Computed values

1. F/a-SiO2 at 4.1 F atoms nm⁻², Hf atom (bonded to 4 F, and to 2 O of the surface) of intact adsorbed HfF4, coverage 0.69 per nm²: r2SCAN ΔSCF on r2SCAN+rVV10 geometries (remark: not checked against measurements; one small patch, and a learned potential made the glass; the surface is metastable, as it has a lower form; less sure for a transition metal in a compound) Hf 4f7/2 core-level shift with respect to Hf bound to 4 F atoms in gaseous HfF4 -1.29 eV, initial-state contribution to the hafnium 4f7/2 chemical shift from hafnium with 4 bonded fluorine neighbours in HfF4 vapour -0.17 eV, Hf 4f7/2 core-level shift minus its initial-state part, relative to Hf bonded to 4 F in gas-phase HfF4 -1.12 eV
2. reaction AlH2(dmap)* → AlH(dmap)* + H* on Al-terminated NiAl(100), dmap: 1-dimethylamino-2-propoxide: optB88-vdW//rev-vdW-DF2 (remark: the same calculation in rev-vdW-DF2 missed its lab check) activation barrier relative to the adsorbed reactant 0.54 eV, transition-state energy referenced to the vapour-phase reactant -2.75 eV
3. Ga-Zn-O in the amorphous phase (Ga:Zn at. ratio 1:5), Zn atom (bonded to 4 O; 3.34 Å from the defect) at an O vacancy holding one H (charge +1; as H on metal; the missing O was bonded to 2 Ga and 1 Zn; nearest metals Ga at 1.7 Å, Zn at 2.0 Å, Ga at 2.9 Å, Zn at 3.1 Å and Ga at 3.4 Å): r²SCAN (remark: such values missed their lab check; a learned potential made the glass) ⁶⁷Zn quadrupole coupling C_Q (eQV_zz/h) -19.4 MHz, ηQ 0.86
4. In-Ga-O in the amorphous phase (In:Ga at. ratio 1:2), Ga atom (bonded to 4 O; 2.51 Å from the defect) at interstitial H (charge +1; as a hydroxyl; nearest metals Ga at 2.4 Å, Ga at 2.5 Å, In at 2.5 Å, Ga at 2.6 Å and In at 2.8 Å): LAK on r2SCAN geometries (remark: such values missed their lab check; a learned potential made the glass) ⁷¹Ga quadrupolar coupling constant C_Q 13.1 MHz
5. In2O3:Pb (Ia-3, [Pb] = 9.5×10²⁰ cm⁻³, 3.12% of In sites), periodic array of neutral dopants, site beside 6 O, at the undoped r2SCAN lattice, site symmetry 2, no spin-orbit coupling: r²SCAN (remark: not checked against measurements; another form is close in energy, and other methods may prefer it; its carriers are neither clearly free nor bound) majority-spin energy shift due to doping of the lowest-lying state of the split conduction band bottom -0.286 eV, spectral weight of the lowest majority-spin level of the split conduction band minimum 87 %, doping-induced shift of the second-lowest majority-spin CBM sublevel 1.271 eV, spectral weight of the second-lowest level into which the conduction band edge splits, majority spin 12 %
6. MFM capacitor at 0 V (ferroelectric: tetragonal P4mm PbTiO3 (001), both electrodes: Pt (001)), 17 cation planes thick, ending in PbO, fcc Pt strained to fit the film, abrupt single-domain model, with Ba in place of all the outermost cations at its top interface, polarized toward the top interface, planes counted from the interface that the polarization points away from: r2SCAN+rVV10 (remark: not checked against measurements) cation–anion polar displacement along the film normal in cation plane 1 0.40 Å, cation–anion polar displacement along the film normal in cation plane 2 0.23 Å, cation–anion polar displacement along the film normal in cation plane 3 0.34 Å, cation–anion polar displacement along the film normal in cation plane 4 0.26 Å, cation–anion polar displacement along the film normal in cation plane 5 0.33 Å, cation–anion polar displacement along the film normal in cation plane 6 0.26 Å
7. barium stannate [#221], (100) cleavage, cubic perovskite structure, cut between atomic planes 2.07 Å apart, with Ba and O outermost on one side and Sn and O on the other: r²SCAN rigid decohesion energy at an opening of 1.05 Å 1.564 J m⁻², rigid decohesion energy at an opening of 1.4 Å 1.896 J m⁻², rigid decohesion energy at an opening of 1.9 Å 2.170 J m⁻², rigid decohesion energy at an opening of 2.6 Å 2.345 J m⁻², rigid decohesion energy at an opening of 3.6 Å 2.428 J m⁻²
8. heavily doped Ge (Fd-3m) with Be substituting for 1.56% of the host atoms (6.8×10²⁰ cm⁻³), periodic array of neutral dopants, at the undoped r2SCAN lattice, no spin-orbit coupling, conduction band edge taken at L: TASK on r2SCAN geometries (remark: the same calculation in HSE06 missed its lab check) Burstein–Moss shift of the undoped host at the same hole concentration in the rigid-band approximation 0.974 eV, optical m* (undoped host, RBA, same hole density p) 0.297 m_0, bare plasma energy for the same number of holes in the rigid bands of the undoped host 2.52 eV
9. yttrium aluminum garnet (YAG), Ag_i: r2SCAN with HSE06 band edges (remark: a lower state may be missing; such peaks were too low in GaN) PL band maximum ħω_max for radiative capture of a CBM electron in charge state +2 3.63 eV
10. monoclinic HfO2 [P21/c], Sr on Hf's site next to W on Hf's site, charge -1, spin 1/2, about C1 symmetry, nucleus: Hf with 7 O at 2.06 to 2.26 Å, 3.45 Å from the atom with the most spin: r2SCAN on HSE06 geometries (remark: hardly checked against measurements for such a metal; the isotropic part lacks core polarization) isotropic hyperfine coupling constant of ¹⁷⁷Hf 7.60 MHz, axial part (A∥ − A_iso)/2 of the ¹⁷⁷Hf hyperfine tensor -0.19 MHz
11. α-alumina [#167], (Si_Al + Cl_O) complex, charge -1, spin 1/2, about C1 symmetry, nucleus: O with 4 Al at 1.87 to 1.98 Å, 2.72 Å from the atom with the most spin: r2SCAN on HSE06 geometries ¹⁷O quadrupolar coupling constant CQ 2.52 MHz, atomic spin population (Voronoi partitioning) 0.020 electrons
12. germanium, (H_i + C_Ge) complex, at the measured lattice, charge 0, spin 1/2, about C3v symmetry, nucleus: Ge with 4 Ge at 2.41 to 2.45 Å, 2.41 Å from the atom with the most spin, mean of 3 alike: PBEsol on HSE06 geometries atomic spin population (Voronoi partitioning) 0.025 electrons
13. W(110) covered by half a monolayer of O in 3-fold hollow sites with (2×1) periodicity, band of the umbrella of CH3 bonded to Si (3 modes per cell) at the reacting site after the step SiMe3(NMe2) → SiMe3* + NMe2*, 1.1 nm² cell: PBEsol (remark: such values missed their lab check in r2SCAN+rVV10; the product may have lower forms) intensity-weighted band centre (harmonic) 1214 cm-1
14. amorphous ZnSnO3, reaction Zn-O + H2O → Zn-OH + H-O of one molecule with one Zn-O bond, at one 2.01 Å bond picked for a low transition state, with the attacked Zn bonded to 4 O, and the leaving O to 2 Sn and 1 Zn at angles of 98° and 132° to the bond, with the molecule beside it, before it reacts: r2SCAN+rVV10 (remark: a learned potential made the glass; other bonds change too) partial charge of the attacked zinc from Bader analysis 1.35 e, net Bader charge on the departing O -1.29 e, Bader charge on the O atom of the molecule -1.32 e, QTAIM charge of the transferred H atom 0.63 e
15. In-Zn-O in the amorphous phase (In:Zn at. ratio 1:2), Zn atom (bonded to 4 O; 3.97 Å from the defect) at an O vacancy holding one H (charge +1; as H on metal; the missing O was bonded to 4 Zn; nearest metals Zn at 1.8 Å, Zn at 1.8 Å, Zn at 2.0 Å, Zn at 2.4 Å and Zn at 3.1 Å): HSE06 on r2SCAN geometries (remark: such values missed their lab check; a learned potential made the glass) ⁶⁷Zn quadrupole coupling C_Q (eQV_zz/h) 16.6 MHz
16. rhombohedral yttrium oxyfluoride [#166], Pt_i: HSE06 minimum Pt–O interatomic distance in charge state +4 2.04 Å, minimum Pt–O interatomic distance in charge state +2 2.05 Å, minimum Pt–O interatomic distance in charge state 0 2.05 Å
17. the reaction MoO2(acac)2* → MoO2(acac)* + acac* on Mo(110) precovered with 11.4 Si per nm², 1.75 nm² cell, acac: acetylacetonate: harmonic transition-state theory on optB88-vdW//rev-vdW-DF2 (remark: the same calculation in rev-vdW-DF2 missed its lab check on clean surfaces' barriers; the barrier may be too high, as the path starts above the reactants' lowest state; DFT didn't follow the whole path; may be too fast, as any rise to the separated fragments isn't counted) lg(k_fwd/s⁻¹) at 200 °C 1.2, lg(k_fwd/s⁻¹) at 300 °C 3.1, lg(k_fwd/s⁻¹) at 400 °C 4.5, log10 γ at 300 °C, γ = reaction probability per gas-surface collision 0.0
18. the gas-phase ligand exchange Mo(CH2CHCH2)Cp(CO)2 + AlI3 → MoCpI(CO)2 + Al(CH2CHCH2)I2: transition-state theory with Eckart tunneling on PW6B95-D3(BJ)//ωB97X-D3(BJ) (remark: not checked against measurements) log10 k_HPL at 100 °C (k in cm³/molecule/s) -24.4, log10 k_HPL at 200 °C (k in cm³/molecule/s) -20.9, log10 k_HPL at 300 °C (k in cm³/molecule/s) -19.5, log10 k_HPL at 400 °C (k in cm³/molecule/s) -18.9
19. titanium diboride [#191], V_Ti–Cl complex, Cl next to 6 B and 2 Ti: r²SCAN d_min(Cl-B) 2.03 Å, d_min(Cl-Ti) 2.33 Å, Cl–vacancy distance (vacancy on the nearest ideal Ti site) 0.88 Å
20. oxidation of the Si-Si bond in the silicon cluster model SiF3-SiH3 by aqueous H2O2/HF, 3 further explicit waters, etchant at 1 mol/L, its parts already together, multistep oxidation: ωB97M-V/C-PCM//B3LYP-D4 (remark: this method missed its lab check; the change with temperature is unreliable) log10 k (Eyring, per bond, k in s⁻¹, 80 °C, 1 M preassociated etchant) 0.1
21. aluminum nitride, (Hf_Al + Be_Al) complex, charge -1, spin 1/2, about C1 symmetry, nucleus: Hf with 5 N at 2.00 to 2.74 Å, part of the defect and with the most spin: HSE06 atomic spin population (Voronoi partitioning) 0.393 electrons, s contribution to the site's PAW-sphere spin magnetisation 0.004 electrons, atomic p spin population ρp (PAW sphere) 0.011 electrons, atomic d spin population ρd (PAW sphere) 0.267 electrons
22. an O vacancy with added N near the interface of amorphous Al2O3 on amorphous InGa3Zn2O8, 0.8 Å into the amorphous InGa3Zn2O8 from interface 2: r²SCAN (remark: one site in one model; a lower structure may be missing; the passivant doesn't stay bonded at the defect; includes a wider rearrangement of the stack; an unsure charge correction; not checked against measurements) energy released on binding a free N atom, with the Fermi level at the valence-band maximum of amorphous InGa3Zn2O8 4.87 eV, nitrogen binding energy (positive when bound, relative to the free atom) for a midgap Fermi level in amorphous InGa3Zn2O8 2.31 eV
23. Zr [P63/mmc], dissolved Nb: optB86b-vdW on r2SCAN geometries (remark: the same calculation in r2SCAN missed its lab check on differences between solutes) activation energy for vacancy-mediated diffusion at equilibrium, referenced to the most stable site 2.71 eV
24. oxygen vacancy (V_O) close to the interface of arsenic-terminated GaAs(001) with Al2O3, 2.5 Å into the amorphous Al2O3 from interface 1, the upper As-terminated (001) face of GaAs against Al2O3, total charge +1, reaction: H in the O vacancy → the vacancy + H on a nearby anion: r2SCAN + transition-state theory with a kT/h prefactor (remark: one path at one site in one model; not checked against measurements) log10 of the ZPE-corrected forward rate constant in s⁻¹ at 125 °C -13.6, log10 of the ZPE-corrected forward rate constant in s⁻¹ at 400 °C -2.5